* Ca₄Sb₂N (I4/mmm), (100)-oriented surface, 9.5 Å film: PET-OMAD-S (machine-learned potential) specific surface energy 0.71 J/m^2
* TiPt₆In intermetallic (P4/mmm), neutral titanium vacancy defect (Vac_Ti), 32-atom cell: DFT (PBEsol) mean density of states in a window of roughly ±0.4 eV centred on EF 0.614 states/eV per atom
* TiAu₂ intermetallic (I4/mmm), magnesium substitutional on gold (Mg_Au), 5.56% Mg: DFT (PBEsol) unit cell dimension a 3.413 angstrom, c 8.514 angstrom, mean dopant-site bond length (CN = 10) 2.822 angstrom, relative variation of the volume per atom 0.509 %
* copper telluride Cu₂Te (Cmcm), two-dimensional crystal, 2 layers: r2SCAN+rVV10 electron work function 4.61 eV
* Y₄SbAsSe₂ (P2/m): DFT (r2SCAN) mean density of states in a window of roughly ±0.4 eV centred on EF 0.336 states/eV per atom
* Al₅In₂As₆Sb (Cm): DFT (r2SCAN) calculated largest energy gap near the Fermi level 1.413 eV, calculated electronic gap between occupied and empty levels 1.413 eV
* Ni₂Ge₃O₈ (C2/m), (110)-oriented surface, 9.8 Å film: HSE03 calculated energy band gap 3.33 eV
* copper niobium oxide Cu₃Nb₂O₈ (P-1), (010)-oriented surface, 9.6 Å film: hybrid DFT (HSE06) (remark: not the ground state; doubtful) CBM depth below vacuum 2.19 eV
* NaSrAs (F-43m), (110) surface, 7.6 Å film: DFT (r2SCAN) specific surface energy 0.60 J/m^2
* ScRhGe (P-62m): TM (remark: doubtful: it includes the strain energy of another functional's geometry) E_form -1.05 eV atom⁻¹
* RhLiTlKF₆ (F-43m): DFT (PBEsol) average high-frequency dielectric constant 3.076, mean long-wavelength refractive index 1.754, double refraction (ne − no) 0.000
* V₂Mo₂S₃Te₅ (P3m1), neutral tellurium vacancy defect (Va_Te) (site 5 of 5), 36-atom cell, from the pure elements: r2SCAN+rVV10 formation energy E_f 0.38 eV
* orthorhombic PdSe₂, zirconium substitutional on palladium (Zr_Pd), 1 in 8: DFT (r2SCAN) calculated electronic gap between occupied and empty levels 0.000 eV
* indium aluminum antimonide InAl₃Sb₄ (Cm), (010)-oriented surface, 8.9 Å film: HSE12 CBM depth below vacuum 3.81 eV
* Cu₃Ru₃Nb₂ intermetallic (P-3m1): DFT (PBEsol) E_form -0.09 eV atom⁻¹
* CoPt₂Ni intermetallic (I4/mmm), (100)-oriented surface, 7.5 Å film: DFT (PBEsol) specific surface energy 2.52 J/m^2